DFT results

According to r2SCAN, the 119Sn Mössbauer spectrum of orthorhombic Sc2Sn3 in Fdd2, #43 has a site-averaged isomer shift δIS (CaSnO3 or SnO2 reference) of 2.17 mm/s. At the HSE06 level, rhombohedral RaSrBiAt in R3m, #160 shows a calculated smallest valence-to-conduction band separation at the same k-point of 1.19 eV, a calculated band gap with SOC of 0.63 eV and a calculated minimum vertical band gap in the presence of SOC of 0.63 eV. At the HSE06 level, monoclinic TlRhNpS3 in P2_1/m, #11 shows a calculated E_gap of 0.00 eV. At the r2SCAN+rVV10 level, Ba3BiN in Pm-3m shows a K0 of 41 GPa.